Simulation summary

formula & symmetry & system & functional & remark & result \\
\hline
Ag2ZnSiS4 & Pmn21 & - & PBEsol+D3 & - & formation energy -0.64 eV/atom \\
Sc2NbVSi2 & P-4m2 & - & r2SCAN+D3(BJ) & doubtful & net magnetic moment 0.20 μB/atom \\
SrAg2Se2 & R-3m & - & DFT-PBEsol & - & formation energy -0.79 eV/atom \\
ordered MgSn0.5Si0.5N2 & I-42m & -4.5% strain applied along the [100] axis & mTASK & - & calculated smallest direct gap 3.167 eV \\
VAg3 & Pm-3m & - & DFT-PBEsol & - & lowest optical phonon at the zone centre (negative if imaginary) 114.7 cm⁻¹ \\
AgHg2GaTe4 & I-42m & biaxial ε∥ = -1.2%, (001) plane & HSEsol & - & calculated band gap 0.59 eV \\
Ru2AuAl3 & P4/mmm & - & DFT-r2SCAN & - & density of states within about 0.2 eV of the Fermi level 0.208 states/eV per atom; Drude plasma energy (mean over directions) 5.290 eV; Drude plasma energy (in the basal plane) 5.746 eV; Drude plasma energy (along c) 4.233 eV; resistivity times mean free path, ρλ (mean over directions) 15.23 10⁻¹⁶ Ω m²; resistivity times mean free path, ρλ (in the basal plane) 12.69 10⁻¹⁶ Ω m² \\
NaCuS & P-6m2 & - & DFT (LDA) & - & bulk modulus 60 GPa \\